Calculated properties

| compound | space group | system | functional | lattice constant a [Å] | lattice constant c [Å] | density [g/cm³] | mean distance to the nearest neighbour [Å] |
|---|---|---|---|---|---|---|---|
| Ga2PdAgTi2 | P-6m2, hexagonal | at p = 12 GPa | r2SCAN meta-GGA | 4.329 | 5.375 | 8.557 | 2.541 |